formula  symmetry  case  theory  remark  result  lab value
lutetium bismuth oxide (LuBiO3)  Pnma, No. 62  substitutional titanium on the bismuth site (Ti_Bi), doped with 25% titanium  MN15  doubtful  theoretical largest spacing between adjacent energy levels near the Fermi level 3.498 eV  -
CdZn2S2Se  P63mc, No. 186  neutral missing selenium atom (v_Se), 48 atoms per supercell, pure elements as reference  BLYP  doubtful: it includes the strain energy of another functional's geometry  energy of formation 2.6 eV  -
D03-ordered triiron aluminide  -  -  GGA-PBEsol  -  density of electronic states g(E) within roughly 0.4 eV on either side of the Fermi level 1.049 states/eV per atom; spin polarization near the Fermi level -18.11 %; largest on-site spin moment 2.346 μ_B  ordered moment 2.14 μB (for Fe, Fe I site)
Cs2PaF7  C2/c  neutral F vacancy (site 1 of 4), 40-atom cell  HSE06 hybrid DFT  -  theoretical largest spacing between adjacent energy levels near the Fermi level 5.798 eV; theoretical ε(lowest unoccupied) − ε(highest occupied) 0.166 eV; total spin magnetic moment of the cell 1 μ_B; largest on-site spin moment 0.763 μ_B  -
Fe-Zn compound FeZn6  Fm-3m, No. 225  substitutional nickel on the iron site (Ni_Fe), sublattice concentration 1/4  OFR2  doubtful: it includes the strain energy of another functional's geometry  ΔE_sub -0.1 eV  -
Ca2Sn2TeSeO12  C2, No. 5  -  GGA-PBEsol  doubtful  hole effective mass mh* harmonically averaged over directions 4.563 m_0  -
Co-Ni-Cu compound CoNiCu2  R3m, No. 160  (11-20) surface, 3.7 Å thick film  GGA-PBEsol  -  total magnetic moment per atom 0.6 μB per atom  -
Ba4Zn4P2BiSbO2  P1, No. 1  -  HSE06 hybrid DFT  doubtful: it includes the strain energy of another functional's geometry  ΔEf -1.2 eV/atom  -
barium copper nitride (Ba2CuN2)  I4/mmm, No. 139  substitutional potassium on the barium site (K_Ba), sublattice concentration 1/10  GGA-PBEsol  -  density of electronic states g(E) within roughly 0.4 eV on either side of the Fermi level 0.578 states/eV per atom  -
strontium gold zinc silicide (SrAuZnSi2)  I-4m2, No. 119  (1 0 0) surface, 6.4 Å thick film  HSE06 hybrid DFT  -  density of electronic states g(E) within roughly 0.2 eV on either side of the Fermi level 0.342 states/eV per atom  -
ordered HgS0.75Te0.25  Pmn21, No. 31  -  GGA-PBEsol  -  ΔEf -0.2 eV/atom  -
delafossite PdCoO2  -  substitutional hafnium on the palladium site (Hf_Pd), sublattice concentration 1/7  r2SCAN+SOC  -  ΔE_sub -3.8 eV  -
strontium zinc silicide (SrZn4Si3)  P4/mmm, No. 123  neutral silicon on the zinc site (Si_Zn), 32-site supercell  BEEF-vdW  -  density of electronic states g(E) within roughly 0.4 eV on either side of the Fermi level 0.208 states/eV per atom  -
cesium lithium nickel sulfide (Cs4LiNi5S8)  P1, No. 1  middle dopant–dopant configuration  HISS  -  theoretical ε(lowest unoccupied) − ε(highest occupied) 1.874 eV; total spin magnetic moment of the cell 2 μ_B; largest on-site spin moment 1.007 μ_B  -
In4NP3  -  (11-20)-cut slab, ~10 Å thick, outermost P replaced by Sb  HISS  -  electron affinity (EA) 4.0 eV  -
TaNb2Co9  R-3m  (0001) surface, 6.2 Å film  GGA-PBEsol  -  E_vac − EF 4.9 eV  -
Nb-Rh compound NbRh  Pmma, No. 51  -  HSE06 hybrid DFT  doubtful: it includes the strain energy of another functional's geometry  ΔEf -0.5 eV/atom  -
AuAsTe  -  (010)-cut slab, ca. 8 Å thick, in the ordered crystal's own setting  DFT-LDA  -  E_vac − EF 4.6 eV  -
silver hafnium chloride (Ag2HfCl6)  -  free-standing 2D crystal  DFT-LDA  -  ionization potential (IP) 7.0 eV  -
niobium aluminum carbide (Nb4AlC2)  Cmcm, No. 63  substitutional gallium on the aluminum site (Ga_Al), sublattice concentration 1/4  r2SCAN+D3(BJ)-ATM+SOC  -  density of electronic states g(E) within roughly 0.4 eV on either side of the Fermi level 0.401 states/eV per atom  -
Y2Ir4Ge3Si  P-4m2, No. 115  -  r2SCAN meta-GGA  -  density of electronic states g(E) within roughly 0.4 eV on either side of the Fermi level 0.447 states/eV per atom  -
silver cadmium aluminum telluride (AgCdAlTe3)  Cm, No. 8  -  r2SCAN+D4  doubtful  hole effective mass mh* harmonically averaged over directions 0.633 m_0  -
InGa5P6  Pmm2  Si substituting for Ga (site 3 of 3), 1 in 10  GGA-PBEsol  doubtful  ΔE_sub 1.2 eV  -
barium lanthanum copper sulfide (Ba2LaCu5S6)  C2/m, No. 12  neutral missing copper atom (v_Cu) (next to 1 Cu and 4 S), 42 atoms per supercell, pure elements as reference  vdW-DF-cx  doubtful: it includes the strain energy of another functional's geometry  energy of formation 0.2 eV  -
Zn3STeSe  Cc  -  HSE06 hybrid DFT  -  ΔE_mix vs. Cc Zn3SSe2 and Cc Zn3STe2 8.623 meV atom⁻¹  -
YScIr6B  F-43m  -  PET-OMat-S (machine-learned potential)  -  ΔEf -0.7 eV/atom  -
ordered Sb2S0.5Te2.5  -  free-standing 2D crystal  r2SCAN meta-GGA  -  ionization potential (IP) 4.9 eV  -
Cr5MnSi2  P-4m2  neutral Cr-on-Si antisite, 32-atom cell  HSE06 hybrid DFT  -  density of electronic states g(E) within roughly 0.4 eV on either side of the Fermi level 0.541 states/eV per atom  -
CsAuTeSe2  C2/c, No. 15  -  r2SCAN meta-GGA  doubtful  hole effective mass mh* harmonically averaged over directions 0.667 m_0  -
Mn-Pd-In compound MnPd6In  P4/mmm, No. 123  neutral missing manganese atom (v_Mn), 32 atoms per supercell, pure elements as reference  SevenNet-0 (machine-learned potential)  -  energy of formation 1.9 eV  -
(0 0 1) CrSbSe surface  P213, No. 198  12.6 Å thick film  r2SCAN meta-GGA  -  ⟨dNN⟩ 2.574 angstrom; separation of the film's two opposite outermost atomic planes 11.19 angstrom; minimum interatomic distance 2.490 angstrom  -
Sr3SiCl2  Immm, No. 71  -  r2SCAN meta-GGA  doubtful: the gap is so narrow that the bands may be inverted  electron band mass 0.33 m_0  -